With r2SCAN, we obtain for ZnCdP<sub>4</sub> [#7] ([010]–[001] shear strain: +4.5%) (remark: without LO-TO splitting) a highest optical phonon frequency at Γ of 470 cm^-1. With MACE-MPA-0 (machine-learned potential), we obtain for Au<sub>3</sub>AgZn<sub>4</sub> [#166] (remark: without LO-TO splitting) a highest optical phonon frequency at Γ of 144 cm^-1. Calculations on HfZr<sub>2</sub>TiO<sub>8</sub> [#121] (+1% isotropic strain within the (001) plane) with r2SCAN (remark: without LO-TO splitting) yield a highest optical phonon frequency at Γ of 738 cm^-1. Calculations on RuNi<sub>2</sub>Ga<sub>3</sub> [#123] with MACE-MPA-0 (machine-learned potential) (remark: without LO-TO splitting) yield a highest optical phonon frequency at Γ of 205 cm^-1. Calculations on NaLuO<sub>2</sub> [#194] (external pressure of 4 GPa) with N12 (remark: without LO-TO splitting) yield a highest optical phonon frequency at Γ of 528 cm^-1. Calculations on trirutile-type MgBi<sub>2</sub>O<sub>6</sub> (-1% isotropic strain within the (001) plane) with PET-OMat-S (machine-learned potential) (remark: without LO-TO splitting) yield a highest optical phonon frequency at Γ of 632 cm^-1. Calculations on V<sub>2</sub>MoFe [#225] with HSE06 (remark: without LO-TO splitting) yield a highest optical phonon frequency at Γ of 289 cm^-1. With PBEsol, we obtain for MnFePdGa [#216] (remark: without LO-TO splitting) a highest optical phonon frequency at Γ of 240 cm^-1.